Calculated properties

- rock-salt HfC [Fm-3m], r2SCAN structure: r²SCAN + SOC + Boltzmann transport with a constant mean free path (remark: the same calculation in r2SCAN missed its lab check; the mean Hall coefficient's sign depends on the scattering that is assumed) normal Hall coefficient at 295 K (low field, negative for n-type conduction) -6.37 ×10⁻¹⁰ m³/C
- vacant O site near the boundary between non-crystalline ZrO2 and non-crystalline Al2O3, 1.1 Å into the amorphous Al2O3 from interface 2, at a site bonded to 2 Al + 1 Zr: hybrid DFT (HSE06) (remark: one site in one model; a metastable level; a lower structure may be missing; this method missed its lab check) ε(+2/+1) − E_VBM, a-ZrO2 4.20 eV, energy from the +2/+1 transition level up to the amorphous ZrO2 CBM 0.86 eV, ε(+2/+1) − E_VBM, a-Al2O3 3.84 eV, energy from the +2/+1 transition level up to the amorphous Al2O3 CBM 1.60 eV
- TiTaN2 (titanium tantalum nitride) [I4_1/amd, No. 141], Cu-on-N substitution, an ordered alloy: DFT (r2SCAN) QTAIM atomic charge q(Cu) -1.29 e, atomic magnetic moment of copper 0.0 μB, V_rel 10.3 Å3, shortest copper-titanium distance 2.26 angstrom, shortest copper-tantalum distance 2.34 angstrom
- surface reaction NbI5* + Si* → NbI4* + SiI* on the Si-terminated NbSi2(10-12) surface: RPBE//rev-vdW-DF2 (remark: only an estimate, as no saddle converged) reaction barrier referenced to the separately adsorbed reactants 0.83 eV